Computed values

Na3Rh2PuS6 in C2/m, No. 12 by r2SCAN → splitting between the top valence band and the next same-spin band 0.36 eV